Computed values

amorphous In-Zn oxide (In:Zn = 5:1), O atom (bonded to 3 In and 1 Zn; 3.32 Å from the defect) at interstitial H (charge +1; as a hydroxyl; nearest metals In at 2.7 Å, Zn at 2.7 Å, In at 2.8 Å, In at 2.9 Å and In at 3.2 Å)
functional: LAK on r2SCAN geometries
remark: such values missed their lab check; a learned potential made the glass; includes a lasting rearrangement of the glass
quadrupole coupling C_Q of ¹⁷O: 2.14 MHz

amorphous oxide of In and Zn in the atomic ratio 1:1, O atom (bonded to 3 In and 1 Zn; 3.62 Å from the defect) at an O vacancy (charge 0; the missing O was bonded to 1 In and 3 Zn; nearest metals In at 1.9 Å, Zn at 2.0 Å, Zn at 2.3 Å, Zn at 2.4 Å and In at 2.9 Å)
functional: LAK on r2SCAN geometries
remark: such values missed their lab check; a learned potential made the glass; it may ionize in a larger cell
quadrupole coupling C_Q of ¹⁷O: 2.46 MHz

amorphous 2:1:1 indium-gallium-zinc oxide, O atom (bonded to 4 In; 3.65 Å from the defect) at interstitial H (charge +1; as a hydroxyl; nearest metals Zn at 2.6 Å, In at 2.7 Å, In at 3.0 Å, In at 3.0 Å and In at 3.0 Å)
functional: LAK on r2SCAN geometries
remark: such values missed their lab check; a learned potential made the glass; includes a lasting rearrangement of the glass
quadrupole coupling C_Q of ¹⁷O: -2.47 MHz

amorphous Ga-Zn oxide (Ga:Zn = 2:1), O atom (bonded to 2 Ga and 1 Zn at 1.84 to 1.94 Å), defect-free, quenched sample 3
functional: HSE06 on r2SCAN geometries
remark: such values missed their lab check; a learned potential made the glass
quadrupole coupling C_Q of ¹⁷O: 6.31 MHz